Computed values

compound & system & method & remark & result \\
\hline
a-SiO2 (4.1 Si-CH3/nm²) & C atom (in C11H20O2; bonded to 3 H and C; one of 6 alike) of reacted 2,2,6,6-tetramethyl-3,5-heptanedione (enol) (turned into C12H23O2 (with CH3 from the slab, on Si)), at a coverage of 0.34/nm² & HSE06 ΔSCF on r²SCAN+rVV10 geometries & not checked against measurements; one small patch, and a learned potential made the glass; other products may be lower & core-level C 1s binding-energy shift (relative to C bonded to 3 H and C in gaseous Hthd, a mean over 6 such atoms) -1.10 eV \\
Ga-Zn-O in the amorphous phase (Ga:Zn at. ratio 2:1) & O atom (neighbours Ga at 1.80 Å (which has 3 O), Zn at 1.98 Å (5 O), Zn at 1.98 Å (5 O); 2.04 Å from the defect) at an O vacancy with one H 3.6 Å away (charge 0; as H on metal; the missing O was bonded to 2 Ga and 1 Zn; the metals nearest to the vacant site are Ga at 1.6 Å, Ga at 1.8 Å, Zn at 2.1 Å, Ga at 3.2 Å and Ga at 3.3 Å) & HSE06 on r²SCAN geometries & a learned potential made the glass; this form is never the stable one in HSE06 & integrated s spin density within the atom's PAW sphere 0.003 electrons; atomic p spin population (PAW sphere) 0.066 electrons \\